Compound, Symmetry, Case, Theory, Remark, Lowest plasmon energy for the electric field along the most conductive direction or averaged over directions [eV]
BaPbSn2, P4/mmm, -, "r2SCAN, for the best-conducting or the mean polarisation", -, 12.03
BaCd2Sn2, I4/mmm, -, "r2SCAN, for the best-conducting or the mean polarisation", -, 9.96
Bi2Ti2PoS4, P-6m2, -, "r2SCAN+D4, for the best-conducting or the mean polarisation", -, 8.04
LiZrRuRh, F-43m, -, "r2SCAN+rVV10, for the best-conducting or the mean polarisation", -, 11.06
SrGaAl, P63/mmc, -, "r2SCAN, for the best-conducting or the mean polarisation", above a zero of ε1 at 1.16 eV that is too damped to count, 11.60
YRh6Ge4, P-6m2, -, "r2SCAN, for the best-conducting or the mean polarisation", -, 19.83
LuHCl, R-3m, -, "r2SCAN+rVV10, for the best-conducting or the mean polarisation", above a zero of ε1 at 0.48 eV that is too damped to count, 3.99
LuY2BeB5, Amm2, -, "r2SCAN, for the best-conducting or the mean polarisation", -, 17.74
SrIn3, P63/mmc, -, "r2SCAN, for the best-conducting or the mean polarisation", -, 10.89
Nb2CN, R-3m, -, "r2SCAN, for the best-conducting or the mean polarisation", above a zero of ε1 at 3.17 eV that is too damped to count, 18.10
SrSnP, P4/nmm, -, "r2SCAN, for the best-conducting or the mean polarisation", above a zero of ε1 at 1.22 eV that is too damped to count, 12.59
Li3MgPt2Ge2, R3m, -, "r2SCAN, for the best-conducting or the mean polarisation", -, 2.57
CaMgPt2, P4/mmm, -, "r2SCAN, for the best-conducting or the mean polarisation", -, 8.24
TaWAs4, Cm, -, "r2SCAN, for the best-conducting or the mean polarisation", -, 21.68
K2Sr2Sb4I3, I4/mmm, -, "r2SCAN, for the best-conducting or the mean polarisation", -, 3.07
Mg4Hg3P2, P-3m1, "wavelength: 532, thickness: 10", "PBEsol, for the best-conducting or the mean polarisation", -, 12.21